Calculated properties

Calculations on Ta8Mo4AsSe23 in Cm with r2SCAN+rVV10 yield a density of 7.98 g/cm³, an energy above competing phases of 25 meV/atom, a cohesive energy of 5.17 eV/atom and a states at Fermi level of 0.28 per eV per atom. With r²SCAN, we obtain for a neutral oxygen vacancy in Sr₄CuFe₃O₁₂ in Im-3m a change of the net moment by a vacancy of 1.91 μB. With r²SCAN, we obtain for Ir3Pd13Sb16 in P2/m a density of 9.93 g/cm³, an energy above competing phases of 41 meV/atom and a states at Fermi level of 0.43 per eV per atom. Calculations on the (120) surface plane of KLaCu₂Sb₂S₆ in Pmn2₁ with the study of adsorption in HSE06 (starting from r2SCAN+rVV10's structures) yield an adsorption energy of CO by HSE06 of -0.78 eV. Calculations on Al2Cr4O9 in P-3c1 (ion: O, by: vacancy, directions: 1) with HSE06 (on a learned potential's structures, which DFT didn't relax again where its forces were small, with any size correction from that potential's own relaxations, and in HSE06's lattice) (remark: here with no correction for the supercell's size) yield a migration barrier for O by vacancies along the easiest path, by HSE06 of 1.98 eV. Calculations on Ca₂As₂O₇ in C2 with r2SCAN+rVV10 yield a density of 3.63 g/cm³, an energy above competing phases of 20 meV/atom and a cohesive energy of 5.08 eV/atom. With r²SCAN, we obtain for K8Tl3Ta2O6F9 in I4/mmm a density of 5.10 g/cm³ and a cohesive energy of 4.60 eV/atom. With the study of adsorption in HSE06 (starting from r2SCAN+rVV10's structures), we obtain for the (20-1) surface of Rh2IrS4 in C2/m an adsorption energy of H by HSE06 of 0.08 eV, an adsorption energy of S by HSE06 of 0.94 eV and an adsorption energy of H less that of S by HSE06 of -0.86 eV.